Simulation summary

With SevenNet-l3i5 (machine-learned potential), we obtain for Te-site I (site 1 of 7) in ordered WS0.25Te1.75 [No. 156] (substitution level 1/28) (remark: doubtful: it includes the strain energy of another functional's geometry) a ΔE_sub of 0.42 eV.
Calculations on HfO7Sc2Si [No. 8] with HSE yield a calculated widest gap in the density of states around EF of 6.416 eV and a calculated energy gap between occupied and unoccupied states of 6.416 eV.
With WC, we obtain for a neutral W-site vacancy (site 6 of 6) in TaW14Zr [No. 65] (32-atom host supercell) a DOS within ~0.4 eV of EF of 0.520 states/eV per atom.
With r2SCAN+SOC, we obtain for CuSbTi [No. 139] a DOS within ~0.2 eV of EF of 0.538 states/eV per atom.
With HSE, we obtain for CNTa2 [No. 187] a DOS within ~0.2 eV of EF of 0.419 states/eV per atom.
Calculations on a neutral Se vacancy (site 5 of 6) in Cd5ZnSe6 [P3m1] (36-atom cell, from the pure elements) with HSE (remark: doubtful: it includes the strain energy of another functional's geometry) yield a formation energy E_f of 3.15 eV.
Calculations on Mg-site Ca in MgSn2Y [No. 123] (substitution level 1/8) with optB86b-vdW yield a DOS within ~0.4 eV of EF of 0.503 states/eV per atom.
Calculations on a neutral Se-site vacancy (site 1 of 3) in a sheet of Hf2Pt3S7Se3 (30-atom host supercell) with BEEF-vdW (remark: doubtful) yield an electron affinity χ of 5.00 eV.
Calculations on AuPd3(100) surface [No. 139] (3.9 Å thin film) with r2SCAN+SOC (remark: doubtful: it includes the strain energy of another functional's geometry) yield a surface energy σ of 1.66 J/m^2.
Calculations on Cd substituting for In (6-fold site) in Pd2In3 [P-3m1] (1 in 18) with r2SCAN+SOC (remark: doubtful: it includes the strain energy of another functional's geometry) yield a ΔE_sub of 0.22 eV.
With r2SCAN+rVV10, we obtain for a neutral Pt-site vacancy (next to 6 Se) in Pt3Se4 [No. 166] (28-atom host supercell) an average nearest-neighbor outward relaxation at the defect site of -0.084 angstrom and a maximum host-atom displacement Δr_max of 0.581 angstrom.
With optPBE-vdW, we obtain for C6Ta5W [No. 12] a DOS within ~0.4 eV of EF of 0.346 states/eV per atom.